Simulation summary

alpha-aluminium oxide (space group R-3c, rhombohedral), zirconium atom occupying an aluminum lattice site adjacent to a zirconium atom occupying an aluminum lattice site, charge -1, spin 1/2, about Ci symmetry, nucleus: Al with 6 O at 1.82 to 1.99 Å, 3.24 Å from the atom with the most spin, mean of 2 alike
functional: HSE06
remark: the isotropic part lacks core polarization
isotropic ²⁷Al hyperfine coupling a: 21.0 MHz
axial ²⁷Al hyperfine coupling b (A∥ = a + 2b): 0.43 MHz

WCl5 adsorbed on GaN(0001) with OH on 3/4 of the top Ga atoms and H2O on the remaining 1/4, coverage 0.95 per nm², reacted: split into WOCl4 (with O from the surface, unbound) and Cl (on Ga), 1 W-Cl bond opened
functional: rev-vdW-DF2//r2SCAN+rVV10
remark: not checked against measurements; the slab has an unscreened polarization field; the surface is metastable, as it has a lower form; other products may be lower
reactive adsorption energy from the gas (negative if exothermic): -1.98 eV

Cl-doped Zn2SnO4 (P4122), 3.12% Cl_O, 1.5×10²¹ cm⁻³, periodic array of neutral dopants, site beside 3 Zn and 1 Sn, at the undoped r2SCAN lattice, site symmetry 1, no spin-orbit coupling
functional: r2SCAN
remark: not checked against measurements
number of free electrons per dopant: 1

amorphous HfO2 with a surface fluorine density of 6.7 nm⁻², O atom (bonded to N, and to Hf of the surface) of intact adsorbed N2O, coverage 0.84 per nm²
functional: r2SCAN ΔSCF on r2SCAN+rVV10 geometries
remark: not checked against measurements; one small patch, and a learned potential made the glass; the surface is metastable, as it has a lower form
core-level O 1s binding-energy shift (relative to O bonded to N in gaseous N2O): -0.06 eV
initial-state part of the O 1s shift (relative to O bonded to N in gaseous N2O): 1.33 eV
final-state (screening) part of the O 1s shift (relative to O bonded to N in gaseous N2O): -1.39 eV

α-cristobalite SiO2(101) with 4.9 single silanols per nm², band of the O-H stretch of OH bonded to Si (one mode per cell) at the reacting site before the step Zr-O-H* + HfCl4 → Zr-O-HfCl3* + HCl (earlier: ZrCl4 binds at O-H and loses Cl as HCl, then H2O replaces the grafted group's Cl with OH, releasing HCl (three times)), 1.6 nm² cell
functional: rev-vdW-DF2
remark: such values missed their lab check in r2SCAN+rVV10
harmonic wavenumber: 3653 cm-1

the aqueous equilibrium [Ti(C3H3O4)2(OH)2(H2O)] ⇌ [Ti(C3H2O4)2(OH)(H2O)]⁻ + H2O + H⁺, ligand, in any protonation state: malonate
functional: r2SCAN-D4/SMD//B3LYP-D4 with no outer waters and a literature proton hydration energy
remark: the same calculation in ωB97M-V/SMD missed its lab check; the method's mean absolute error on like measurements is 4.0 log units
pKa at 25 °C: -4.3

interstitial hydrogen close to the interface of o-Hf0.5Zr0.5O2(100) with amorphous Al2O3, 2.1 Å into the amorphous Al2O3 from interface 2, bonded to 1 O at charge +1, bonded to 1 Al at charge -1
functional: TASK
remark: one site in one model; shallow levels aren't counted
stable charge with the Fermi level at the VBM of orthorhombic Hf0.5Zr0.5O2: 1 e
stable charge with the Fermi level at the CBM of orthorhombic Hf0.5Zr0.5O2: -1 e

Ga vacancy with added 2 H near the interface of SiO2 on the polar faces of GaN, 3.3 Å into the GaN from interface 1, the Ga face, (0001), of GaN against SiO2
functional: HSE06
remark: one site in one model; not checked against measurements
binding energy (positive if bound) relative to 2 free H atoms (charge 0 before and after): 9.52 eV
binding energy (positive if bound) relative to 2 free H atoms (charge -1 before and after): 9.73 eV
binding energy (positive if bound) relative to 2 free H atoms (Fermi level at mid-gap of GaN): 9.73 eV
binding energy (positive if bound) relative to 2 free H atoms (Fermi level at the CBM of GaN): 7.16 eV